Simulation summary

| Crystal | System | Theory | Remark | Segregation energy from a substitutional site in bulk WSi2 (negative if bound) [eV] |
|---|---|---|---|---|
| B on the Si site at the tetragonal WSi$_2$(110)/Si-terminated 3C-SiC(111) coincidence interface | solute at an Si site, 0.9 Å from the interface plane, 0.71 nm² of interface per solute atom, matching 4:9 surface unit cells, rotated 0.2°, SiC at -1.7% and -2.5% strain | r2SCAN meta-GGA | not checked against measurements; an idealized interface, with no sites tried inside the SiC | 0.37 |
| W-site Al at the commensurate WSi$_2$(110)/TaN(0001) heterointerface, with tetragonal WSi$_2$ and Ta-terminated TaN of WC type | most compressed W site substituted (one solute per 0.71 nm²), 4:9 commensurate cells, misorientation 0.2°, TaN strains 3.1% and 2.3% | r2SCAN meta-GGA | not checked against measurements; an idealized interface, with no sites tried inside the TaN | -0.26 |
| Si substituting for W at the (211) twin boundary in C11b WSi2 | substituting for W 1.1 Å from the boundary plane, one antisite atom per 0.85 nm² | r2SCAN meta-GGA | not checked against measurements | -2.37 |